First-principles data

Formula & Space group & Case & Theory & Result \\
\hline
SrCdOTe & P6$_3$mc, #186 & - & SevenNet-l3i5 (machine-learned potential) & min. optical phonon freq. at Γ (imag. as negative) 34.22 cm⁻¹ \\
BaCu$_2$HfS$_4$ & I222, #23 & uniaxial [100] strain of -2.4% & r²SCAN & min. optical phonon freq. at Γ (imag. as negative) 24.30 cm⁻¹; direction-averaged optical dielectric constant 5.939; static refractive index n(0) averaged over directions 2.437 \\